Computed values

When the reactant-side complex (gas-phase protolysis, Nb(OH)₃Cl₂ + H₂O → Nb(OH)₄Cl + HCl) (spin multiplicity 1) is calculated with r²SCAN-D4//ωB97X-D3(BJ) (remark: not checked against measurements), the enthalpy at 298 K relative to the separated reactants is -57.6 kJ/mol.

We ran r²SCAN-D4//ωB97X-D3(BJ) on the product complex that precedes separation into WCl<sub>4</sub> and SiCl(OSiH<sub>3</sub>)<sub>3</sub> in the vapor-phase WCl<sub>5</sub> + Si(OSiH<sub>3</sub>)<sub>3</sub> reaction (triplet; second reactant: a molecular model of an E′ centre, which is a threefold Si with an unpaired electron; surface modeled: silica) (remark: not checked against measurements; strong spin-orbit coupling is left out) and found that its enthalpy at 298 K relative to the separated reactants is -245.1 kJ/mol.

We ran r²SCAN-D4//ωB97X-D3(BJ) on the complex of Ni(C<sub>2</sub>H<sub>5</sub>)Cl with Zn(C<sub>2</sub>H<sub>5</sub>)Cl formed when NiCl<sub>2</sub> and Zn(C<sub>2</sub>H<sub>5</sub>)<sub>2</sub> exchange ligands in the gas phase (triplet) (remark: not checked against measurements) and found that its enthalpy at 298 K relative to the separated reactants is -139.3 kJ/mol.

When the product complex of the gas-phase ligand exchange Cu(iPr-amd) + SiH2Cl2 → CuH + SiHCl2N(C(CH3)(NCH(CH3)2))(CH(CH3)2) (singlet; iPr-amd: N,N'-diisopropylacetamidinate) is calculated with r²SCAN-D4//ωB97X-D3(BJ) (remark: not checked against measurements), the enthalpy at 298 K relative to the separated reactants is -148.7 kJ/mol.